First-principles data

DD-RSH-CAM gives V_P in BeSnP2 [I-42d, No. 122] a trap level E_t − E_v (+/0) of 0.76 eV, a trap depth E_c − E_t (+/0) of 0.94 eV, a trap level E_t − E_v (0/−) of 1.20 eV and a trap depth E_c − E_t (0/−) of 0.49 eV.